PBE+D3(BJ) gives ZrPCl [P3m1] (+2.4% isotropic strain within the (0001) plane) a (0001) out-of-plane strain of -1.104 %. PBE gives AlWN2 [P3m1] (+1.5% isotropic strain within the (0001) plane) a (0001) out-of-plane strain of -0.839 %.